DFT results

We ran GGA-PBEsol on the band of the bend of OH bonded to Si (mixed with the symmetric Si-O stretch of OH bonded to Si; the 6th highest in wavenumber of 6 such; one mode per cell) at the reacting site before the step Si-O-H* + HfCl4 → Si-O-HfCl3* + HCl (earlier: SiCl4 binds at O-H and loses Cl as HCl, then H2O replaces the grafted group's Cl with OH, releasing HCl (three times)) on α-cristobalite SiO₂(101) surface with 4.9 single silanol groups per nm² (A_cell = 1.6 nm²) (remark: such values missed their lab check in r2SCAN+rVV10) and found that its band position (harmonic approximation) is 776 cm^-1.

We ran r2SCAN+rVV10 on the band of the bend of SiH bonded to three Si (2 modes per cell) at the reacting site after the step AsH3(g) → AsH2* + H* (at the two atoms of one dimer (bare Si and bare Si)) on clean Si₀.₇₅Ge₀.₂₅(001)(2×1) (A_cell = 2.4 nm²) (remark: the product may have lower forms) and found that its harmonic vibrational frequency (intensity-weighted average) is 625 cm^-1 and its ν̃_harm with H replaced by ²H is 463 cm^-1.

When a vacancy of P next to interstitial H in zinc-blende GaP (space group F-43m) (charge +2, C3v symmetry, local vibrational mode: the 2nd highest of 2, a bend or wag of H across its bond to Ga, 2-fold degenerate) is calculated with HSE06 at r2SCAN's lattice, the harmonic vibrational frequency (64-site supercell, single k-point) is 561 cm^-1.

We ran rev-vdW-DF2 on the band of the O-H stretch of hydrogen-bonded OH bonded to three Hf (one mode per cell) at the reacting site after the step O-H* + O-MoO2Cl* → (O)2MoO2* + HCl (earlier: MoO2Cl2 binds at O-H and loses Cl as HCl) on hydroxylated (1̄11) surface of monoclinic HfO₂ with 2.3 terminal OH/nm² and 2.3 bridging OH/nm² (A_cell = 1.3 nm²) (remark: such values missed their lab check in r2SCAN+rVV10; other bonds also changed, which the equation doesn't show; the product may have lower forms) and found that its band position (harmonic approximation) is 3476 cm^-1.

We ran r²SCAN on the Ti-C pair (Ti_In–C_O) in bixbyite indium oxide (charge +1, C1 symmetry, local vibrational mode: the 2nd highest of 2) (remark: its lab check passed, but had no case like this) and found that its harmonic wavenumber ν̃ is 685 cm^-1, its harmonic frequency with ¹³C substituted for ¹²C at the defect C atom is 672 cm^-1 and its harmonic vibrational frequency with ¹⁸O substituted for ¹⁶O at an O site 1.51 Å from the defect C atom is 673 cm^-1.

We ran rev-vdW-DF2 on the band of the up-and-down vibration of H bonded to three Ru (mixed with the in-plane vibration of H bonded to three Ru; 3 modes per cell) at the reacting site after the step SiH3* → SiH2* + H* (earlier: SiH4 dissociates at its bond to H) on clean (0001) surface of ruthenium (A_cell = 1.0 nm²) (remark: such values missed their lab check in r2SCAN+rVV10; other bonds also changed, which the equation doesn't show; the product may have lower forms) and found that its harmonic vibrational frequency (intensity-weighted average) is 1251 cm^-1.

We ran GGA-PBEsol on the O-Cl pair (O_S–Cl_S) in molybdenite (molybdenum disulfide) (space group P6₃/mmc, no. 194) (2H polytype, at the measured lattice, charge 0, Cs symmetry, local vibrational mode: the highest of 3, mainly a stretch of Mo-O) and found that its harmonic wavenumber ν̃ is 510 cm^-1.

We ran HSE06 at r2SCAN's lattice on the C-Ge pair (Cᵢ–Ge_C) in carbon (space group Fd3̄m, no. 227) (charge -2, Cs symmetry, local vibrational mode: the highest of 5 found about its light atoms, mainly a stretch of C-C) (remark: the defect has a further local mode, which wasn't calculated) and found that its harmonic wavenumber ν̃ is 1869 cm^-1.